DFT results

Within r²SCAN+rVV10, Gd,Ti-codoped polar orthorhombic (Pca2_1) HfO₂ with Gd on 6.25% and Ti on 3.12% of the cation sites and compensating vacancies on 1.56% of the O sites (stress-free, one quasi-random Hf29Gd2TiO63 cell, uniform polarization reversal with the polar and spacer layers swapping roles) is found to have a mean travel of the anions relative to the cations of 0.542 Å and an effective charge of an anion over its travel of -1.94 e.

polar orthorhombic (Pca21) Hf0.5Zr0.5O2 with Bi on 18.8% of the cation sites and compensating vacancies on 4.69% of the O sites (stress-free, one quasi-random Hf13Zr13Bi6O61 cell, uniform polarization reversal with oxygen crossing the cation planes, through Pbcm) was studied in r²SCAN+rVV10, where its mean travel of the anions relative to the cations equals 0.669 Å and its effective charge of an anion over its travel equals -2.08 e.